crystal; space group; method; result
Au4Ta; I4/m, No. 87; r²SCAN; calculated E_gap 0.00 eV
K2Zn5As4; Cmcm; HSE06; calculated smallest direct band-gap energy Eg,dir 1.41 eV
MgB2O4; C2/c, No. 15; HSEsol; formation energy -2.73 eV/atom
SiSe; Cmc21, No. 36; HSE06; calculated smallest direct band-gap energy Eg,dir 0.98 eV